With TASK, we obtain for near-interface oxygen vacancy in a-HfO₂/a-Al₂O₃ (5.1 Å deep in the a-Al₂O₃ layer measured from interface 2, bonded to 3 Al) (remark: one site in one model; a metastable level in HSE06; not converged with the cell's size; a lower structure may be missing; the same calculation in HSE06 missed its lab check) a (+2/+1) charge transition level above the VBM of amorphous HfO₂ of 3.54 eV.
Calculations on a regular Hf atom (as a self-trapping site) near the interface of amorphous HfO2 on amorphous SiO2 (1.7 Å deep in the a-HfO₂ layer measured from interface 1, bonded to 6 O) with HSE06 hybrid DFT (remark: one site in one model; the glass itself may hold the carrier; this method missed its lab check) yield a (0/-1) charge transition level above the VBM of amorphous HfO₂ of 5.11 eV, a conduction band minimum of amorphous HfO₂ minus the (0/-1) charge transition level of 0.44 eV, a (0/-1) charge transition level above the VBM of amorphous SiO₂ of 5.92 eV, a conduction band minimum of amorphous SiO₂ minus the (0/-1) charge transition level of 1.55 eV, a (-1/-2) charge transition level above the VBM of amorphous HfO₂ of 5.49 eV and a conduction band minimum of amorphous HfO₂ minus the (-1/-2) charge transition level of 0.06 eV.